## gas-phase reaction MoCpMe(CO)3 + NH3 → MoCp(NH2)(CO)3 + CH4
PBE0-D3(BJ) results
remark: not checked against measurements; the barrier from the reactants' complex may be much higher
activation enthalpy at 298 K (one step, from separated reactants): 220.6 kJ/mol
activation entropy at 298 K and 1 bar (one step, from separated reactants): -135 J/(mol K)

## atomic O adsorbed on diamond(111), with one H on each top C atom, coverage 1.14 per nm², reacted: OH (with H from the surface, on C)
r2SCAN+rVV10 results
remark: not checked against measurements; other products may be lower
reactive adsorption energy from the gas (negative if exothermic): -4.49 eV

## the aqueous equilibrium C10H13N2O8³⁻ ⇌ C10H12N2O8⁴⁻ + H⁺, ligand, in any protonation state: ethylenediaminetetraacetate
LC-ωPBE-D3(BJ)/SMD//B3LYP-D4 with no outer waters and a literature proton hydration energy results
remark: the same calculation in ωB97M-V/SMD missed its lab check; the method's mean absolute error on like measurements is 3.8 log units
pKa at 25 °C: 18.1

## OH-terminated α-cristobalite SiO2(101) bearing 4.9 single Si–OH groups per square nanometer, C atom (in C12H29HfO4; bonded to 3 H and C; one of 8 alike) of reacted Hf(OiPr)4 (turned into C12H29HfO4 (with H from the slab, on O)), surface coverage 0.61 nm⁻²
r2SCAN ΔSCF on r2SCAN+rVV10 geometries results
remark: not checked against measurements; other products may be lower
core-level C 1s binding-energy shift (relative to C bonded to 3 H and C in gaseous Hf(OiPr)4): -0.30 eV
initial-state part of the C 1s shift (relative to C bonded to 3 H and C in gaseous Hf(OiPr)4): 0.25 eV
final-state (screening) part of the C 1s shift (relative to C bonded to 3 H and C in gaseous Hf(OiPr)4): -0.55 eV

## cubic InP (F-43m, cubic), interstitial hydrogen (H(i)), [defect] = 1×10²⁰ cm⁻³, q = +1, ignoring scattering from mobile carriers
r2SCAN + T-matrix and Boltzmann transport results
remark: this method missed its lab check on dopants that give free carriers; the defect's scattering is probably a little low; rough, as an atom is too loosely held to be harmonic
lattice thermal conductivity at 300 K (with only the defect's force-constant change, as if it had no mass): 21.5 W/(m K)

## borophosphosilicate glass (BPSG) with 3 B and 2 P atoms per 14 Si atoms (Si28B6P4O75 cell), one triplet O2 molecule, at one cell's bottleneck, in a ring of 4 Si, 1 B, 2 P and 7 O atoms, centred 1.82 Å from the nearest atom of the undisturbed glass, closest contact O to O 2.43 Å, at the transition state
r2SCAN+rVV10 results
remark: the glass is a bond-switching model; the search can miss sites where the gas takes an electron or reacts
Bader charge of the molecule: -0.06 e
share of the free molecule's spin that stays on it: 0.97
bond length in the molecule: 1.227 Å
largest displacement of an atom of the glass: 0.67 Å
strain energy of the glass: 0.60 eV

## InP (F-43m) with Se on 6.25% of the P sites (1.2×10²¹ cm⁻³), periodic array of neutral dopants, at the undoped r2SCAN+rVV10 lattice, no spin-orbit coupling
TASK on r2SCAN geometries results
remark: not checked against measurements
shift of the valence band edge on doping (aligned at the host's cores): -0.114 eV
spectral weight kept by the valence band edge: 98 %
share of the valence band edge on Se: 3.1 %
shift of the conduction band edge on doping (aligned at the host's cores): -0.170 eV
spectral weight kept by the conduction band edge: 98 %
share of the conduction band edge on Se: 3.0 %

## HfO2/SiO2 on Si(110), O atom (bonded to 2 Si at 1.62 to 1.65 Å with an angle of 138°; 3.3 Å from the defect's centre; 0.7 Å into the amorphous SiO2 from the Si/SiO2 interface at the channel's upper face) at a Si dangling bond (backed by three Si, a centre of the Pb family) (charge +1; 1.1 Å into the Si from the Si/SiO2 interface at the channel's upper face) in a stack
HSE06 ΔSCF results
remark: atoms' shifts narrowly missed their lab check; one small model of the interface
core-level O 1s binding-energy shift (relative to the same atom without the defect): 0.37 eV

## m-ZrO2, arsenic dopant on a zirconium site (As(Zr)), charge 0, spin 1/2, about C1 symmetry, nucleus: O with 1 As at 1.78 Å and 2 Zr at 2.18 to 2.25 Å, 1.78 Å from the atom with the most spin
PBEsol on HSE06 geometries results
remark: this charge is never the stable one
isotropic ¹⁷O hyperfine coupling a: -35.3 MHz
axial ¹⁷O hyperfine coupling b (A∥ = a + 2b): -14.0 MHz
quadrupole coupling eQVzz/h of ¹⁷O: -6.62 MHz
net spin on the atom (in its Voronoi cell): 0.085 electrons

## Ir (Fm-3m, cubic), H-O pair, with H interstitial and O substituting off-center for Ir,, supercell of 108 sites, d(H–O) = 2.38 Å, no host neighbors in common, CN(H–Ir) = 3, CN(O–Ir) = 3
RPBE on rescaled r2SCAN geometries results
remark: not checked against measurements; may include binding to the vacancy beside O
binding energy (positive if they attract): 0.873 eV

## a-InGaZnO (In:Ga:Zn = 1:3:2), Ga atom (bonded to 4 O at 1.83 to 1.90 Å) (the lower in coupling of 2 such), pristine, quenched model 1
r²SCAN results
remark: such values missed their lab check; a learned potential made the glass
quadrupole coupling C_Q of ⁷¹Ga: -22.0 MHz
field-gradient asymmetry η: 0.87

## 3C-SiC (F-43m) with In on 3.12% of the Si sites (1.5×10²¹ cm⁻³), periodic array of neutral dopants, at the undoped r2SCAN lattice
r²SCAN results
remark: not checked against measurements
mean linear lattice strain if the cell were freed: 0.528 %
linear lattice strain per dopant density: 3.49 Å³
calculated change in the band gap from the dopants' lattice strain alone: 0.010 eV